1. PdPb2 (Fm-3m): r2SCAN hyperbolic window width ΔE 0.00 eV, C*_ab 18, lightness L* 93, a* -4, yellowness (b*) 18, minimum principal-axis plasma energy ħω_p,min 7.26 eV
2. Ca2Al7Si (P4mm): r2SCAN hyperbolic window width ΔE 0.00 eV, C*_ab 2, lightness L* 82, a* -1, yellowness (b*) -1, minimum principal-axis plasma energy ħω_p,min 2.50 eV